According to CHGNet 0.3.0 (machine-learned potential), an isolated sheet of HfSTe has an average in-plane Young's modulus of the sheet of 25.91 N/m. According to DFT-LDA, an isolated sheet of MoSeTe has an average in-plane Young's modulus of the sheet of 101.2 N/m. According to DFT (r2SCAN), an isolated sheet of titanium disulphide has an average in-plane Young's modulus of the sheet of 84.16 N/m. At the PET-OMAD-S (machine-learned potential) level, an isolated sheet of Al3P2N shows an average in-plane Young's modulus of the sheet of 66.00 N/m. According to DFT (PBE), an isolated sheet of GeSc2Se2Te2 has an average in-plane Young's modulus of the sheet of 86.48 N/m. At the PET-OMat-S (machine-learned potential) level, an isolated sheet of WMoSe4 shows an average in-plane Young's modulus of the sheet of 96.98 N/m. At the SevenNet-l3i5 (machine-learned potential) level, an isolated sheet of TiSeTe shows an average in-plane Young's modulus of the sheet of 34.42 N/m. According to DFT (PBE), an isolated sheet of WSeTe has an average in-plane Young's modulus of the sheet of 101.4 N/m. At the revPBE level, a sheet of SbOBr shows an average in-plane Young's modulus of the sheet of 50.82 N/m. According to DFT (PBEsol), a sheet of SnSe2 has an average in-plane Young's modulus of the sheet of 60.64 N/m. According to DFT (PBE), an isolated sheet of germanium(II) telluride has an average in-plane Young's modulus of the sheet of 37.50 N/m. According to DFT (PBE), an isolated sheet of cadmium diiodide has an average in-plane Young's modulus of the sheet of 20.24 N/m.